compound  symmetry  method  result
Ba2Cu2CmNbO8  P4/mmm  r2SCAN  magnitude of the spin contribution to the copper magnetic moment in the presence of SOC 0.50 μ_B; size of the spin moment μ_S per curium atom with spin-orbit interaction included 6.31 μ_B
Zr3Co2Au  P4/mmm  r2SCAN  magnitude of the spin contribution to the cobalt magnetic moment in the presence of SOC 1.57 μ_B
LaCoIr2Ga4  R-3m  r2SCAN  magnitude of the spin contribution to the cobalt magnetic moment in the presence of SOC 1.13 μ_B
YbO2 (ytterbium dioxide)  C2/m  r2SCAN  magnitude of the spin contribution to the ytterbium magnetic moment in the presence of SOC 0.84 μ_B
PbCuHgO4  Imma  r²SCAN+U  magnitude of the spin contribution to the copper magnetic moment in the presence of SOC 0.69 μ_B
Fe6PdPt  Cmmm  r2SCAN  magnitude of the spin contribution to the palladium magnetic moment in the presence of SOC 0.43 μ_B; magnitude of the spin contribution to the platinum magnetic moment in the presence of SOC 0.50 μ_B; net spin magnetisation including spin-orbit coupling 18.38 μB per formula unit
MnZnSn4  I4/mcm  r2SCAN  magnitude of the spin contribution to the manganese magnetic moment in the presence of SOC 3.63 μ_B
MnSnSe4  P2/m  r²SCAN+rVV10  magnitude of the spin contribution to the manganese magnetic moment in the presence of SOC 3.32 μ_B